Computed values

1. Sr$_2$Pb$_2$Mg$_2$P$_2$BiSb (space group #8): PET-MAD-S 1.6 (machine-learned potential) (remark: without LO-TO splitting) maximum zone-center phonon frequency (no LO-TO splitting) 275 cm⁻¹
2. Hg3Cd3SSe5 (space group P3m1): PET-OMat-S (machine-learned potential) (remark: without LO-TO splitting) maximum zone-center phonon frequency (no LO-TO splitting) 232 cm⁻¹